DFT results

compound & symmetry & system & method & remark & result \\
\hline
rhombohedral LaAlO3 & R-3c & Hf on Al's site next to Sr on La's site & HSE06 & shallow levels aren't counted & highest stable charge 2 e; lowest stable charge 0 e \\
TiBr₂ & P-3m1 & - & r2SCAN+SOC & - & magnetic anisotropy constant 0.069 MJ/m³; magnetic anisotropy energy 0.035 meV per magnetic atom \\
ErBi₂O₄I & P4/mmm & - & HSE06 & 4f levels left out & theoretical band gap with spin-orbit coupling 1.78 eV; theoretical least direct gap with spin-orbit coupling 2.04 eV \\
LaY3Ru & P-1 & - & r²SCAN & - & states at Fermi level 0.86 per eV per atom; unenhanced Sommerfeld coefficient 10.20 mJ/(mol K²) \\
AlNbO₄ & Pbcn & - & r²SCAN & - & hole polaron mass 5.0 m_e \\
Sr₂CuAuAs₂ & P-6m2 & 197Au Mössbauer effect & r²SCAN & - & quadrupole splitting (Au) 5.60 mm/s; field gradient Vzz (Au) 52.8 ×10²¹ V/m²; field gradient's asymmetry (Au) 0.00 \\
Ba₅Sn₂Bi & I4/mcm & - & r²SCAN & - & net magnetic moment 0.00 μB per atom \\
TiSb–Ge (110) interface & - & - & r²SCAN & - & interface energy 0.95 J/m² \\